First-principles data

At the HSE06 ΔSCF on r2SCAN geometries level, a vacancy of Hf next to interstitial Li in monoclinic HfO2 in P21/c (charge -1, atom: O with 1 O at 1.49 Å, 1 Li at 2.09 Å and 1 Hf at 2.15 Å, 2.1 Å from the defect) (remark: such values missed their lab check) shows an O 1s BE shift referenced to the same crystallographic site in the pristine host of 1.69 eV and an O 1s core-level binding energy shift relative to the average over O sites in the perfect crystal of 1.43 eV. At the one-shot HSE06 on r2SCAN+rVV10 orbitals and geometries level, a free-standing (001) film of 6 cation layers cut from β (C2/m) Ga2O3 (indexed on a 12.2 × 3.0 × 5.8 Å cell, at -2% biaxial strain, bare) (remark: not checked against measurements; the k-mesh can miss a band edge) shows an IP (average of both sides) of 9.34 eV, an electron affinity averaged over both surfaces of 6.17 eV and a computed electronic band gap (counting any surface states) of 3.17 eV. According to ωB97X-D3(BJ) (ωB97X-V for some structures), the gas-phase oxidative addition Ru(cymene) + H2S → RuH(cymene)(SH) (cymene: p-cymene) has a triplet-path activation entropy from the free reactants (298 K, 1 bar) of -143.1 J/(mol K) and a zero-point correction to the triplet barrier height measured from the separated reactants of 6.0 kJ mol⁻¹. At the r2SCAN+rVV10//rev-vdW-DF2 level, H elimination from adsorbed cyclo[C(CH3)(NCH3)N(CH3)SiH2] to cyclo[C(CH3)(NCH3)N(CH3)SiH]* and H* on the NiSi(010) surface terminated by both Ni and Si (axes b < a < c) (remark: not checked against measurements; a bond is so stretched that an adsorbate may be little more than its pieces) shows a surface reaction energy ΔE, each adsorbate in its own cell of -0.73 eV. According to HSE06 on r2SCAN geometries, an extra Co atom in amorphous silicon oxycarbide with 9% C and no H (charge +1, Fermi level at mid-gap, mean over cells' lowest sites) (remark: not checked against measurements; the glass is a bond-switching model) has a solution energy referenced to the isolated Co atom of -1.65 eV. At the PW6B95-D3(BJ)//ωB97X-D3(BJ) level, the reactant complex of the protolysis reaction WOF4 + CH3C(O)OH → WO(CH3C(O)O)F3 + HF in the gas phase (singlet) (remark: not checked against measurements) shows an enthalpy relative to the separated reactants at 298 K of -91.5 kJ mol⁻¹. According to LAK ΔSCF on r2SCAN geometries, an O atom (neighbours Zn at 1.98 Å (which has 4 O), Zn at 2.00 Å (5 O), Zn at 2.08 Å (4 O), In at 2.18 Å (5 O); 2.71 Å from the defect) at an O vacancy (charge +2; the missing O was bonded to 2 In and 1 Zn; nearest metals Zn at 2.3 Å, In at 2.3 Å, In at 2.8 Å, In at 3.1 Å and In at 3.2 Å) in amorphous InGaZnO_x (In/Ga/Zn molar ratio 2/1/3) (remark: not checked against measurements; a learned potential made the glass; without the cell's charged background, about 0.2 eV higher per unit of positive charge) has a core-electron binding energy shift ΔCEBE of O 1s from the O mean in the defect-free film of -0.20 eV. At the hybrid DFT (HSE06) level, the lanthanum–zinc complex (La_Al–Zn_Al) in alpha-Al2O3 in R-3c (in its lowest form at each charge) (remark: the supercell may bias an open shell's anisotropy; not checked against measurements) shows a strain derivative of the formation energy in charge state 0 under tensile biaxial strain in the (001) plane of -691 meV/%, a lowest slope of formation energy vs. tensile strain among defect orientations, uniaxial stress along [100], charge 0 of -299 meV/% and a dE_f/dε for uniaxial stress ∥ [100] (ε > 0 in tension, q = 0, max. over orientations) of -203 meV/%. According to spin-polarized r2SCAN+rVV10 on geometries relaxed without spin, an orthorhombic (Pca2_1) HfO2(001) ferroelectric capacitor with O-terminated IrO2(100) electrodes at zero bias (8 cation planes thick, rutile IrO2 strained to fit the film, abrupt single-domain model, polarization counted from cubic fluorite, polarized from bottom to top, with one O moved from the film's outermost layer into the electrode at the top interface, one per 79 Å², neutral cell) (remark: the same calculation in r2SCAN+rVV10 missed its lab check; the electrode is strained by up to 5.1%; the film became distorted at an interface) has an energy change on moving that oxygen atom into the electrode of 6.10 eV. At the DD-r2SCAN level, Ga on Al's site next to a vacancy of N in wurtzite AlN in P63mc (net spin 0 μB at charge +3 and 1 μB at charge +2) shows a ΔQ (+3/+2) of 2.91 amu^½ Å and a largest shift in atomic position between the relaxed +3 and +2 charge states of 0.26 Å. At the RPBE level, a threefold-coordinated Si atom with one dangling bond and three Si neighbours, near the interface between HfO2 and Si(001) (0.7 Å into the Si from interface 2, the lower (001) face of Si against HfO2, total charge 0, reaction: Si-H + H2O → Si-OH + H2) (remark: one path at one site in one model; an end point may not be fully relaxed; more than one step, with one saddle converged; not checked against measurements) shows an E(TS) w.r.t. isolated passivated site (q = 0) + gas-phase H2O of 0.65 eV. At the rev-vdW-DF2 level, the band of the antisymmetric C-H stretch of CH3 bonded to N (the higher in wavenumber of 2 such; 3 modes per cell) at the reacting site after the step N-H* + Hf(NEtMe)4 → N-Hf(NEtMe)3* + HNEtMe on Si(100)-(2×1), with one NH2 and one H on each dimer, and every NH2 on the same side of the row (1.2 nm² cell) (remark: not checked against measurements; the product may have lower forms) shows an IR intensity per cell with the field normal to the surface of 5.5 km/mol. According to RPBE, a single Cl adatom on Zr(0001) (remark: not checked against measurements; the program warned about an electronic state; the slab's magnetism may be an artefact) has an E_ads (vs. isolated atom, negative = bound) of -4.675 eV. According to LAK on r2SCAN geometries, a Zn atom (neighbours O at 1.94, 1.96 and 2.02 Å; nearest metal Zn at 2.54 Å; 2.83 Å from the defect) at an O vacancy holding one H (charge 0; as H on metal; the missing O was bonded to 2 Ga and 1 Zn; nearest metals Ga at 1.9 Å, Ga at 2.1 Å, Zn at 2.5 Å, Zn at 2.8 Å and Zn at 2.8 Å) in amorphous gallium-zinc oxide (1:5 Ga:Zn) (remark: not checked against measurements; a learned potential made the glass; it may ionize in a larger cell; the isotropic part lacks core polarization; this form is never the stable one in HSE06) has a ⁶⁷Zn isotropic hyperfine parameter A_iso of 193 MHz, a ⁶⁷Zn hyperfine tensor eigenvalue closest to zero of 178 MHz, a principal value of A(⁶⁷Zn) with the second-largest magnitude of 184 MHz and a zinc-67 principal hyperfine parameter A of largest magnitude of 216 MHz. According to DFT (r2SCAN), an In atom (bonded to 6 O; 3.77 Å from the defect) at an O vacancy (charge 0; the missing O was bonded to 1 In and 2 Zn; nearest metals In at 1.3 Å, Zn at 1.7 Å, Zn at 2.7 Å, Zn at 2.8 Å and Zn at 3.2 Å) in amorphous In-Ga-Zn oxide (In:Ga:Zn = 5:1:6) (remark: not checked against measurements; a learned potential made the glass; includes a lasting rearrangement of the glass; with the core hole its sign may differ) has an initial-state In 1s core-level shift (CLS) from the mean In binding energy in the defect-free film of -0.38 eV and an initial-state In 1s core-level binding energy shift relative to the same atom in the defect-free structure of 0.00 eV. According to optB86b-vdW on r2SCAN geometries, dissolved Os in WC in P-6m2 (rich limits set by the pure elements or spontaneous vacancies, ignoring other compounds) (remark: the same calculation in r2SCAN missed its lab check) has an equilibrium activation energy for diffusion by the W vacancy mechanism, relative to its most stable site (W-rich limit) of 10.41 eV and an equilibrium activation energy Q for diffusion via W vacancies in the C-rich limit, measured from its lowest-energy site of 9.92 eV. At the DFT (r2SCAN) level, charge-compensated La/Sc co-doped polar orthorhombic ZrO2 (Pca2_1) with La on 3.12% and Sc on 3.12% of cation sites and vacancies on 1.56% of O sites (stress-free, one quasi-random Zr30LaScO63 cell, uniform polarization reversal with the polar and spacer layers swapping roles) (remark: the same calculation in r2SCAN+rVV10 missed its lab check; real films switch at far lower fields) shows an intrinsic Ec from the steepest slope of the path (forward) of 8.2 MV/cm and an ideal coercive field from the steepest point of the switching energy profile, backward of 7.2 MV/cm. According to r2SCAN+rVV10//rev-vdW-DF2, H transfer to the surface (SiH3CH3* → SiH2CH3* + H*) on the Si-terminated (112) slab of tetragonal WSi2 with a preadsorbed O layer of 12.9 atoms nm⁻² (1.24 nm² cell) (remark: the same calculation in rev-vdW-DF2 missed its lab check on clean surfaces' barriers; the surface itself rearranges; may include a further rebuilding of the surface) has an activation barrier relative to the adsorbed reactant of 1.34 eV, an activation energy of the reverse reaction from the separately adsorbed products of 1.58 eV and a transition-state level on the energy profile, with the gas-phase reactant as zero of 0.70 eV. According to HSE06 + one-dimensional multiphonon theory, B on Ge's site next to a vacancy of Ge in zinc-blende SiGe in F-43m (an ordered alloy, net spin 1 μB at charge 0 and 0 μB at charge -1) (remark: the same atoms are lower as another defect; the spin is unsure; a lower electronic state was found; from an extrapolated curve; near or past the s-wave limit, so it only shows fast capture; such values missed their lab check badly, and real capture can be far faster) has a hole trapping cross-section at 300 K, direct multiphonon mechanism, trap charge -1 before capture of 3.6e-13 cm², a hole trapping cross-section at 150 K, direct multiphonon mechanism, trap charge -1 before capture of 9.4e-13 cm², a hole trapping cross-section at 450 K, direct multiphonon mechanism, trap charge -1 before capture of 2.1e-13 cm², a hole capture coefficient Cp at 300 K by direct multiphonon capture, initial charge state -1 of 6.2e-06 cm³/s and an apparent activation energy Eσ for hole capture at charge -1, from the cross-section near 300 K of -0.04 eV. According to hybrid DFT (HSE06), W on Ga's site in zinc-blende GaAs in F-43m (charge 0, spin 1/2, about D2d symmetry, nucleus: W with 4 As at 2.45 Å, part of the defect and with the most spin) (remark: transition-metal guests' couplings missed their lab check; the ground state is unsure; much of the isotropic part may be the PAW potential's error; the PAW potential made test molecules' isotropic parts too large; the orbital term is left out, and may be large; the isotropic part lacks core polarization; in a test radical the isotropic part was over 25% off the all-electron value) has a ¹⁸³W hyperfine tensor principal value of smallest magnitude of -9.67 MHz, a tungsten-183 principal hyperfine parameter (middle by magnitude) of -72.2 MHz and a largest-magnitude ¹⁸³W HFC principal component of -72.2 MHz. According to PBE0-D3(BJ) on r2SCAN+rVV10 geometries, the reaction Ge-Se + HBr → Ge-Br + H-Se of one molecule with one Ge-Se bond in GeSe2 (amorphous) (lowest found in a search over such bonds) (remark: barely checked against measurements; a learned potential made the glass; probably about 0.2 eV too low, to judge by coupled cluster on molecules) has an energy of the activated complex relative to the free gas and the bare glass of 0.06 eV. According to LAK on r2SCAN geometries, a Zn atom (bonded to 4 O at 1.92 to 2.03 Å) in amorphous gallium-zinc oxide (1:2 Ga:Zn) (defect-free, quenched sample 3) (remark: such values missed their lab check; a learned potential made the glass) has a ⁶⁷Zn NMR quadrupolar coupling parameter C_Q of 20.5 MHz. At the DD-PBE0 on r2SCAN geometries level, interstitial Nb in a-SiCN:H with 39 at.% H (charge 0, mean over cells) (remark: not checked against measurements; the glass is a bond-switching model; a saddle is unconfirmed; a lower path may be missing; charge or spin leaves the guest in some cells; an electronic state is unsure) shows an effective migration barrier over 10 Å, measured from the lowest site of 4.26 eV. At the r2SCAN-D4/SMD//B3LYP-D4 level, Ge–O bond cleavage by F⁻ in the germanium silicate cluster model GeF3-OSi(OH)3 in aqueous solution (3 further explicit waters, etchant at 1 mol/L, associative path) (remark: this method missed its lab check) shows a Gibbs free energy barrier at 25 °C (largest rise from the reactants or any preceding minimum) of 37.9 kJ mol⁻¹ and a per-bond log10 TST rate (rate in s⁻¹) for 1 M etchant at T = 25 °C of 6.2. At the r2SCAN + defect scattering theory level, the nitrogen–vacancy complex (N_i–V_Ti) in orthorhombic TiSi in Pnma (remark: not checked against measurements; only the initial slope, as a whole at.% may add far less) shows an average residual resistivity per at.% over crystal directions, dilute limit of 120 μΩ cm per at.%, an a-axis residual resistivity per atomic percent in the dilute limit of 120 μΩ cm per at.%, a dilute-limit defect resistivity per at.% for current along b of 113 μΩ cm per at.% and a specific residual resistivity along the c axis (dilute limit) of 127 μΩ cm per at.%. According to rev-vdW-DF2//r2SCAN+rVV10, the reaction H2S(g) → S(surface) + H2(g) on S-covered Al(100) at a coverage of 3.1 S atoms/nm², starting from the clean surface (1.27 nm² cell) (remark: r2SCAN+rVV10 missed its lab check; a rebuilt layer, which a real surface needn't reach) has a mean differential reaction energy over the range from zero to this coverage of -1.86 eV. According to HSE06 ΔSCF on r2SCAN geometries, a random atom in amorphous In-Ga oxide (In:Ga = 1:1) (defect-free) (remark: not checked against measurements; a learned potential made the glass) has a Ga 2p ⟨ΔEb⟩ over 16 sites (zero at the mean Ga binding energy of the film without defects) of -0.04 eV, a XPS binding-energy shift of Ga 2p from the gallium average in the defect-free film (lowest value among 16 sites) of -0.41 eV, a XPS binding-energy shift of Ga 2p from the gallium average in the defect-free film (highest value among 16 sites) of 0.30 eV, a site-to-site variation (1σ) in the Ga 2p core-level shift across 16 sites of 0.22 eV, an average Ga 2p binding energy shift of the 9 Ga atoms coordinated by 4 O, with respect to the Ga average in the defect-free film of 0.05 eV and an average Ga 2p binding energy shift of the 6 Ga atoms coordinated by 5 O, with respect to the Ga average in the defect-free film of -0.14 eV. At the HSE06 on r2SCAN+rVV10 geometries level, wz-BeO with a cation-site Zn concentration of 4.17% (stress-free, one quasi-random Be46Zn2O48 cell, uniform polarization reversal through the layered hexagonal structure) shows a computed electronic band gap (at the transition state) of 7.40 eV. According to one-shot HSE06 on r2SCAN+rVV10 orbitals and geometries, a freestanding (111)-oriented ZrO2 thin film 5 cation layers thick, cut from the ferroelectric orthorhombic Pca2_1 phase (polar axis c, with 4 × (O replaced by 2 F) on each face per 46 Å² cell) (remark: not checked against measurements) has an ionization potential change ΔI compared with the bare slab (bulk valence band top to vacuum level, both faces averaged) of 1.29 eV. According to PBEsol on HSE06 geometries, Tc on Si's site in α-quartz SiO2 in P3221 (charge +1, spin 1, about C2 symmetry, nucleus: O with 1 Si at 1.67 Å and 1 Tc at 1.80 Å, 1.8 Å from the atom with the most spin, mean of 2 alike) has an a_iso(¹⁷O) of -4.21 MHz, an anisotropic part b of the ¹⁷O hyperfine interaction (A∥ = a_iso + 2b) of 6.98 MHz, an electric quadrupole interaction constant eQV_zz/h of O-17 of -4.97 MHz and a net unpaired spin inside the atomic Voronoi polyhedron of 0.170 electrons. According to DFT (r2SCAN), Cr migration by the interstitial mechanism in Ti2AlN in P63/mmc has a QTAIM (Bader) net atomic charge of Cr at the saddle point of -1.84 e, a Cr magnetic moment at the saddle point of 3.06 μ_B, a relaxation volume at the saddle point of 13.8 Å³, a minimum Cr-Al distance at the transition state of 2.28 Å and a minimum Cr-Ti distance at the transition state of 2.71 Å. According to DFT (r2SCAN), the recoil ejection of Cl from the surface of tungsten (110) (clean starting surface, added chlorine coverage 14.2 nm⁻²) (kick along the outward normal to the Cl atom, which has 1 Cl-W bond to the surface and is outermost, 0.85 nm² cell at 0 K) (remark: this method missed its lab check on differences between elements' cohesive energies) has an E_removal (neutral Cl to infinite separation, unrelaxed) of 4.00 eV.